Calculated properties

NaRuF4 [No. 43] by r2SCAN meta-GGA → density 4.30 g/cm^3, decomposition energy ΔE$_{d}$ (compound minus competing phases) 71 meV/atom, cohesive energy of the solid 4.05 eV/atom
Cs$_{2}$SnBi$_{2}$ [Ibam, orthorhombic] by HSE06 hybrid DFT → calculated VBM–CBM gap 0.8 eV